First-principles data

With SOGGA, we obtain for Zr2AuC in R-3m, #166 a density of states within about 0.2 eV of the Fermi level of 0.875 states/eV per atom and a mean Fermi velocity of 2.858 10⁵ m/s.